First-principles data

1. Mn6Ni5Cu25 (space group P4/mmm): DFT (r2SCAN) largest site-resolved magnetic moment 3.79 Bohr magnetons, magnetisation μ_0M 0.00 T, magnitude of the spin polarisation of the Fermi-level density of states 0.00 %, energetic preference for ferromagnetism over the lowest-lying alternative ordering -49 meV per magnetic atom